H₂SO₅ oxidation of the Ge–Ge linkage of Ge(GeH₃)₃-GeH₃ (a molecular model of germanium) in water, 3 further explicit waters, etchant at 1 mol/L, its parts already together, one-step oxidation / ωB97M-V/C-PCM//B3LYP-D4 (remark: this method missed its lab check; the change with temperature is unreliable; probably too high, as this functional overestimates saddles with a long O-O bond; ωB97M-V's barriers for Ge and SiGe are far above those from measured etch rates) / log10 of the Eyring rate per bond in s⁻¹ (80 °C, 1 mol/L of preassociated etchant): -11.9 / log10 of the Eyring rate per bond in s⁻¹ (130 °C, 1 mol/L of preassociated etchant): -9.9
Pd₂Si (P6̄2m), interstitial Au diffusion / optB86b-vdW on r2SCAN geometries (remark: not checked against measurements; the whole cell distorts, so it may depend on the cell's size) / migration barrier (within the (001) plane): 3.43 eV / upper bound on the migration barrier (in all three dimensions): 3.43 eV / solution energy at the highest saddle (against bulk Au): 4.22 eV
loss of one F atom from adsorbed RhF₆ to the Rh(111) surface, leaving RhF₅* and F*, at a C₂H₅ precoverage of 5.0 per nm², 1.01 nm² cell / optB88-vdW//rev-vdW-DF2 (remark: the same calculation in rev-vdW-DF2 missed its lab check on clean surfaces' barriers; any barrier to entering the layer is left out) / energy of the transition state relative to the gas-phase reactant: -3.73 eV
4H-SiC (P63mc), P on Si's site next to vanadium (V, which isn't a vacancy) on Si's site, 4H polytype, charge 0, spin 1, on the quasi-cubic site of Si and the quasi-cubic site of Si, about C1 symmetry, nucleus: Si with 4 C at 1.83 to 1.93 Å, 3.08 Å from the atom with the most spin / PBEsol on HSE06 geometries (remark: the isotropic part lacks core polarization) / isotropic ²⁹Si hyperfine coupling a: -24.6 MHz / axial ²⁹Si hyperfine coupling b (A∥ = a + 2b): -0.67 MHz
F_O in a-InGaZnO₄ (cooling rate 270 K/ps), mean over sites, Fermi level at the conduction band minimum, against ½F2 and ½O2 / DD-PBE0 (remark: a learned potential made the glass; not checked against measurements; some of its traps are shallow in r2SCAN, and may ionise in a larger cell) / formation energy (charge -1): 0.02 eV
amorphous ternary oxide containing indium and zinc in a mole ratio of 1 to 2, Zn atom (bonded to 4 O; 3.19 Å from the defect) at interstitial H (charge -1; as H on metal; nearest metals Zn at 1.8 Å, In at 1.9 Å, In at 2.3 Å, Zn at 2.8 Å and Zn at 3.2 Å) / HSE06 on r2SCAN geometries (remark: such values missed their lab check; a learned potential made the glass; usually not the lowest form at this charge; includes a lasting rearrangement of the glass) / quadrupole coupling C_Q of ⁶⁷Zn: 18.8 MHz
alpha-quartz SiO₂, complex formed by Sn replacing Si and Ga replacing Si, in its lowest form at each charge / DD-r2SCAN (remark: the pair may not be bound; not checked against measurements) / transition level above valence band (0/-1): 3.41 eV / pressure coefficient of the transition level's height above the valence band (0/-1): 25 meV/GPa / pressure coefficient of the transition level's depth below the conduction band (0/-1): 104 meV/GPa
ZnS in the cubic F-43m structure with 1.56% of the Zn atoms replaced by Al (4.0×10²⁰ cm⁻³), periodic array of neutral dopants, at the undoped r2SCAN lattice, no spin-orbit coupling / LAK on r2SCAN geometries (remark: the same calculation in HSE06 missed its lab check) / rise of the absorption edge (undoped host with as many electrons in rigid bands): 0.742 eV / optical effective mass (undoped host with as many electrons in rigid bands): 0.375 m_e / unscreened plasma energy (undoped host with as many electrons in rigid bands): 1.21 eV
bare Cu(100), surface Cu atom (bonded to 8 Cu, and to Cl of the adsorbate; level with the adsorbate-free surface's top heavy atom; one of 4 alike) beside the adsorbed product of the step SiH2Cl2 → SiH2Cl* + Cl*, coverage 0.99 per nm² / r2SCAN ΔSCF on r2SCAN+rVV10 geometries (remark: its lab check passed, but had no case like this; the product may have lower forms) / core-level Cu 2p3/2 binding energy (from the Fermi level, calibrated to one measured line): 932.52 eV / core-level Cu 2p3/2 binding-energy shift (relative to the substrate's own line): -0.28 eV / initial-state part of the Cu 2p3/2 shift (relative to the substrate's own line): -0.59 eV / final-state (screening) part of the Cu 2p3/2 shift (relative to the substrate's own line): 0.31 eV
beta-Ga₂O₃ (C2/m), Ir replacing Ga, on the Ga site with 6 O neighbours at a mean 2.00 Å, net spin 2 μB at charge +2 and 1 μB at charge +1 / r2SCAN (remark: such values missed their lab check) / relaxation energy (charge +2, from the geometry of charge +1): 0.66 eV / Huang Rhys factor (charge +2, from the geometry of charge +1): 12 / effective phonon energy (charge +2, along the +2/+1 configuration coordinate): 42 meV / relaxation energy (charge +1, from the geometry of charge +2): 0.70 eV / Huang Rhys factor (charge +1, from the geometry of charge +2): 13 / effective phonon energy (charge +1, along the +2/+1 configuration coordinate): 44 meV
intermediate in the gas-phase ligand metathesis MoOCl₃ + Zn(C₂H₅)₂ → MoO(C₂H₅)Cl₂ + Zn(C₂H₅)Cl, doublet, with both the old and the new bonds, off the path / ωB97X-D3(BJ) / Zn-Cl distance (bond that the reaction forms): 2.53 Å / Zn-Cl Mayer bond order (bond that the reaction forms): 0.31
MoC (P6̄m2), W replacing Mo, rich limits set by the pure elements or spontaneous vacancies, ignoring other compounds / r2SCAN (remark: not checked against measurements) / solution energy (Mo-rich, W from bulk W): -0.03 eV / solution energy (C-rich, W from bulk W): -0.45 eV
amorphous In-Ga-Zn oxide (In:Ga:Zn = 1:2:1), In atom (bonded to 4 O; to 5 O without the defect; 2.91 Å from the defect) at an O vacancy holding one H (charge +1; as H on metal; the missing O was bonded to 1 In, 1 Ga and 1 Zn; nearest metals Zn at 2.0 Å, Ga at 2.0 Å, In at 2.9 Å, Ga at 3.1 Å and Ga at 3.2 Å) / r2SCAN (remark: not checked against measurements; a learned potential made the glass; without the cell's charged background, about 0.2 eV higher per unit of positive charge; with the core hole its sign may differ) / initial-state In 1s binding-energy shift (relative to its element's mean in the defect-free film): 1.00 eV / initial-state In 1s binding-energy shift (relative to the same atom without the defect): 0.35 eV
bond scission step Si₃H₈* → SiH₃SiHSiH₃* + H* on the Ni/Si-terminated (111) facet of NiSi at an initial coverage of 6.9 Cl* per nm², 1.16 nm² cell / harmonic transition-state theory on RPBE//rev-vdW-DF2 (remark: an adsorbed state may be short-lived; no saddle was found on the path; the reactant is unbound in this method, so this means little) / log10 of the forward rate constant in s⁻¹ (200 °C): -1.3 / log10 of the forward rate constant in s⁻¹ (300 °C): 1.1 / log10 of the forward rate constant in s⁻¹ (400 °C): 2.8
bare Cu2O(111), band of the Hf-Cl stretch of Cl bonded to Hf (mixed with the Cu-O stretch of O bonded to three Cu and Hf; one mode per cell) at the reacting site after the step HfCl4 → HfCl3* + Cl*, 1.2 nm² cell / rev-vdW-DF2 (remark: such values missed their lab check in r2SCAN+rVV10; another termination may be more stable; the product may have lower forms; less sure, as it couples to atoms that were held) / harmonic wavenumber: 363 cm-1
amorphous ternary oxide containing gallium and zinc in a mole ratio of 1 to 2, Zn atom (bonded to 4 O at 1.87 to 2.03 Å), defect-free, quenched sample 3 / r2SCAN with semicore states (remark: such values missed their lab check; a learned potential made the glass; the sign means little, as η is near 1) / quadrupole coupling C_Q of ⁶⁷Zn: -16.5 MHz
the reaction SiH2Cl2* → SiHCl2* + H* on Si-terminated MnP-type RhSi(011) (axes b < a < c) precovered with 8.8 Cl per nm², 1.58 nm² cell / RPBE//rev-vdW-DF2 / energy of the transition state relative to the gas-phase reactant: 2.19 eV
H2O2 adsorbed on Co(0001) / r2SCAN+rVV10//rev-vdW-DF2 (remark: the same calculation in rev-vdW-DF2 missed its lab check on binding energies; some starts fell apart, so it may be short-lived) / harmonic free energy of adsorption at 10 Pa (200 °C): 0.41 eV / harmonic free energy of adsorption at 10 Pa (300 °C): 0.63 eV / harmonic free energy of adsorption at 10 Pa (400 °C): 0.85 eV
Al8SbAs7 (F-43m), Mg on Al's site, an ordered alloy, on the 16e site with 3 As + 1 Sb neighbours at a mean 2.49 Å / HSE06 (remark: a further charge may be stable; not checked against measurements) / highest stable charge: 0.00 e / lowest stable charge: -1 e
amorphous InGaZnO_x (In/Ga/Zn molar ratio 5/1/6), O atom (bonded to 1 In and 3 Zn; 3.44 Å from the defect) at an O vacancy (charge 0; the missing O was bonded to 2 In and 1 Ga; nearest metals In at 1.6 Å, Ga at 1.7 Å, In at 2.4 Å, Zn at 3.3 Å and In at 3.6 Å) / HSE06 on r2SCAN geometries (remark: such values missed their lab check; a learned potential made the glass; it may ionize in a larger cell) / quadrupole coupling C_Q of ¹⁷O: -3.41 MHz
amorphous In-Ga-Zn oxide (In:Ga:Zn = 1:3:2), O atom (bonded to 1 In, 1 Ga and 2 Zn; 3.88 Å from the defect) at interstitial H (charge +1; as a hydroxyl; nearest metals Ga at 2.3 Å, Zn at 2.4 Å, Zn at 2.5 Å, Zn at 2.7 Å and Ga at 2.9 Å) / r2SCAN (remark: such values missed their lab check; a learned potential made the glass; includes a lasting rearrangement of the glass) / quadrupole coupling C_Q of ¹⁷O: -2.82 MHz / field-gradient asymmetry η: 0.43
SiMe3Cl adsorbed on bare TiC(100), coverage 0.82 per nm², intact / rev-vdW-DF2 (remark: at best metastable, as a reacted form is lower in r2SCAN+rVV10) / shortest bond from adsorbate Cl to surface Ti: 2.85 Å
hafnium at the Σ9 (114)[11̄0] symmetric tilt grain boundary in bcc molybdenum, substituting for Mo 2.9 Å from the boundary plane, one solute atom per 0.84 nm² / r2SCAN (remark: this method missed its lab check) / segregation energy from a substitutional site in bulk Mo (negative if bound): -0.02 eV
CoSi₂ (Fm3̄m), randomly placed Al atoms on Si sites, 12.1 per 100 lattice sites, or 18% of the Si sites / PBEsol / density: 4.94 g/cm³ / volume change from the perfect crystal with as many sites (uncertain by 0.5 points or more): 2.7 %